DFT results

PBEsol predicts that the band of the Si-O stretch of OH bonded to Si (mixed with the bend of OH bonded to Si; motion of the slab's own bonds; 7 modes per cell) at the reacting site before the step O-SiMe3* + Al2Me6 → O-Al2Me5* + SiMe4 (earlier: SiMe3(NMe2) binds at O-H and loses NMe2 as HNMe2) on hydroxylated α-cristobalite SiO2(101) (single silanols, 4.9 OH/nm²) (lateral cell size 1.6 nm²) (remark: not checked against measurements) has an IR intensity per cell with the field normal to the surface of 440 km/mol.
PBEsol predicts that the band of the Mo-O stretch of O bonded to Mo (one mode per cell) at the reacting site before the step O-MoF5* + H2O → O-MoF4(OH)* + HF (earlier: MoF6 binds at O-H and loses F as HF) on hydroxylated monoclinic HfO2(-111), with 2.3 terminal OH and 2.3 bridging OH per nm² (1.3 nm² cell) (remark: not checked against measurements; other bonds also changed, which the equation doesn't show) has an IR intensity per cell with the field normal to the surface of 14 km/mol.
r²SCAN+rVV10 gives the band of the bend of CH bonded to two C and Ir (mixed with the bend of CH bonded to two C and Pt; the 2nd highest in wavenumber of 6 such; one mode per cell) at the reacting site after the step Pt(MeCp)Me3 → Pt(MeCp)Me2* + Me* on bare Ir(111) (1.0 nm² cell) (remark: not checked against measurements; other bonds also changed, which the equation doesn't show; the product may have lower forms) an IR intensity per cell with the field normal to the surface of 0.2 km/mol.
r²SCAN+rVV10 predicts that the band of the symmetric Si-C stretch of CH3 bonded to Si (mixed with the symmetric Si-N stretch of NH bonded to two Si; 2 modes per cell) at the reacting site after the step N-H* + SiMe3(NMe2) → N-SiMe2(NMe2)* + CH4 on β-Si3N4(0001) covered with NH2 (6.0 nm⁻²) and NH (6.0 nm⁻²) (lateral cell size 1.5 nm²) (remark: not checked against measurements; the product may have lower forms) has an IR intensity per cell with the field normal to the surface of 2.7 km/mol.
r²SCAN+rVV10 predicts that the band of the bend of H bonded to Ge and Si (mixed with the bend of GeH bonded to two Si; the lower in wavenumber of 2 such; one mode per cell) at the reacting site after the step Cl* + H* → HCl(g) (with both atoms from the first of two neighbouring top atoms that aren't dimerised (SiH-Cl and GeH-H); each site atom also has an outer H) on Si(001)-(2×1):H surface (termination intact outside the sites involved) (lateral cell size 2.4 nm²) (remark: not checked against measurements; the product may have lower forms) has an IR intensity per cell with the field normal to the surface of 0.0 km/mol.
r²SCAN+rVV10 gives the band of the Ru-O stretch of O bonded to four Ru (one mode per cell) at the reacting site after the step RuCp2 → Ru(C5H5)* + C5H5* on p(2×2)-O on Ru(0001) at a quarter monolayer in hcp hollows (lateral cell size 1.0 nm²) (remark: not checked against measurements; the product may have lower forms) an IR intensity per cell with the field normal to the surface of 0.0 km/mol.
PBEsol gives the band of the O-H stretch of hydrogen-bonded OH bonded to two Zn (the lower in wavenumber of 2 such; one mode per cell) at the reacting site after the step O-MoO2Cl* + H2O → O-MoO2(OH)* + HCl (earlier: MoO2Cl2 binds at O-H and loses Cl as HCl) on InGaZnO4 (amorphous, surface OH: 6.9 nm⁻²) (lateral cell size 1.2 nm²) (remark: not checked against measurements; one small patch, and a learned potential made the glass; the product may have lower forms) an IR intensity per cell with the field normal to the surface of 2.8 km/mol.
PBEsol predicts that the band of the Si-Cl stretch of Cl bonded to Mo and Si (mixed with the Mo-Si stretch of Si bonded to three Cl and Mo; one mode per cell) at the reacting site after the step SiCl4 → SiCl3* + Cl* on pristine Mo(110) (lateral cell size 1.1 nm²) (remark: not checked against measurements; the product may have lower forms) has an IR intensity per cell with the field normal to the surface of 0.3 km/mol.
r²SCAN+rVV10 predicts that the band of the umbrella of CH3 bonded to Si (3 modes per cell) at the reacting site after the step SiMe3(NMe2) → SiMe3* + NMe2* on pristine hexagonal La2O3(0001) (lateral cell size 1.2 nm²) (remark: not checked against measurements; the product may have lower forms) has an IR intensity per cell with the field normal to the surface of 13 km/mol.
PBEsol gives the band of the umbrella of CH3 bonded to Si (3 modes per cell) at the reacting site before the step O-SiMe3* + TiCl4 → O-TiCl3* + SiMe3Cl (earlier: SiMe3(NMe2) binds at O-H and loses NMe2 as HNMe2) on hydroxylated α-Al2O3(0001) surface with 15.3 bridging OH groups per nm² (lateral cell size 1.4 nm²) (remark: not checked against measurements) an IR intensity per cell with the field normal to the surface of 34 km/mol.